Simulation summary

[GGA-PBEsol] alpha-NiS [#194], started as P63/mmc (remark: doubtful: it includes the strain energy of another functional's geometry): E_form = -0.37 eV/atom; vs measured: formation enthalpy -92.8 kJ/mol (NiAs type, 298 K)